1. Si(111) bearing one H per top Si atom, following adsorption of 1.7 HCl per nm², surface area of 1.15 nm² per cell: r²SCAN+rVV10 (remark: a rebuilt layer, which a real surface needn't reach; from a provisional projection) back-bond strength as mean ICOHP before modification, Si–Si bonds that stay intact at surface Si bonding to 1 added Cl -5.55 eV, mean ICOHP of remaining silicon–silicon back bonds after the modification at surface Si attached to 1 added Cl -5.58 eV
2. β-Si3N4(10-10) slab with 4.5 HCl adsorbed per nm² of its initially bare face, surface area of 1.32 nm² per cell: r²SCAN+rVV10 (remark: a rebuilt layer, which a real surface needn't reach; from a provisional projection) ⟨ICOHP⟩ of intact N–Si back bonds, before modification, surface N sites taking up 1 added H -10.63 eV, mean ICOHP per intact N–Si back bond in the modified surface, surface N carrying 1 added H -8.44 eV
3. H/NiSi(010) (coverage 28.3 atoms nm⁻², clean starting surface, Pnma cell with b shortest), surface area of 1.13 nm² per cell: r²SCAN+rVV10 (remark: a rebuilt layer, which a real surface needn't reach; from a provisional projection; the starting surface has a lower form) ⟨ICOHP⟩ of intact Ni–Si back bonds, before modification, surface Ni sites taking up 1 added H -1.94 eV, mean ICOHP per intact Ni–Si back bond in the modified surface, surface Ni carrying 1 added H -2.03 eV
4. otherwise clean, siloxane-terminated (0001) surface of α-quartz SiO2 at an adsorbed HCl coverage of 0.7 nm⁻², surface area of 1.44 nm² per cell: r²SCAN+rVV10 (remark: a rebuilt layer, which a real surface needn't reach; from a provisional projection) ⟨ICOHP⟩ of intact O–Si back bonds, before modification, surface O sites taking up 1 added H -8.95 eV, mean ICOHP per intact O–Si back bond in the modified surface, surface O carrying 1 added H -9.46 eV